Computed values

crystal & space group & measured & functional & formation energy per atom [eV/atom] \\
\hline
Cr$_2$(SO$_4$)$_3$ & R-3 & formation enthalpy -2931 kJ/mol (298 K) & r2SCAN+U & -1.79 \\
Sm$_2$Te$_3$ & Pnma & - & HSE06+D3 & -1.77 \\
Na$_2$CN$_2$ & C2/m & - & r2SCAN & -0.59 \\
ScAlCO & R-3m & - & r2SCAN+rVV10 & -1.95 \\
Bi2MgTiO6 & R3 & - & HSE06 & -2.08 \\
YTiRuO6 & Pmn21 & - & r2SCAN & -2.67 \\
Be$_3$B$_2$ & R-3c & - & r2SCAN & 0.23 \\
Ba4In6O13 & Iba2 & - & HSE06 & -1.98 \\